DFT results

5-layer MoSe₂ slab with layer sequence AbA, CaC, BcB, CaC, AbA, listed from the bottom, stacking sequence read from the bottom up, capital letters denote anions | r2SCAN+rVV10 | interlayer spacing between layers 1 and 2 from the bottom (nearest atomic planes) 3.250 Å | interlayer spacing between layers 2 and 3 from the bottom (nearest atomic planes) 3.245 Å | interlayer spacing between layers 3 and 4 from the bottom (nearest atomic planes) 3.245 Å | interlayer spacing between layers 4 and 5 from the bottom (nearest atomic planes) 3.250 Å
4-layer GaSe with AbbA BccB CbbC BccB stacking, stacking sequence read from the bottom up, capital letters denote anions | optB86b-vdW (remark: not checked against measurements; sensitive to the choice of valence shells) | interlayer spacing between layers 1 and 2 from the bottom (nearest atomic planes) 3.209 Å | interlayer spacing between layers 2 and 3 from the bottom (nearest atomic planes) 3.244 Å | interlayer spacing between layers 3 and 4 from the bottom (nearest atomic planes) 3.251 Å
a 6-layer stack of MoS2 in AbA BcB CaC BcB CaC AbA stacking, sites lettered from the bottom, anions in capitals | LDA (remark: not checked against measurements) | interlayer spacing between layers 1 and 2 from the bottom (nearest atomic planes) 2.889 Å | interlayer spacing between layers 2 and 3 from the bottom (nearest atomic planes) 2.894 Å | interlayer spacing between layers 3 and 4 from the bottom (nearest atomic planes) 2.897 Å | interlayer spacing between layers 4 and 5 from the bottom (nearest atomic planes) 2.896 Å | interlayer spacing between layers 5 and 6 from the bottom (nearest atomic planes) 2.890 Å
6-layer stack of BN in Ab Bc Ab Ca Bc Ca stacking, stacking sequence read from the bottom up, capital letters denote anions | LDA (remark: not checked against measurements) | interlayer spacing between layers 1 and 2 from the bottom (nearest atomic planes) 3.227 Å | interlayer spacing between layers 2 and 3 from the bottom (nearest atomic planes) 3.232 Å | interlayer spacing between layers 3 and 4 from the bottom (nearest atomic planes) 3.233 Å | interlayer spacing between layers 4 and 5 from the bottom (nearest atomic planes) 3.229 Å | interlayer spacing between layers 5 and 6 from the bottom (nearest atomic planes) 3.224 Å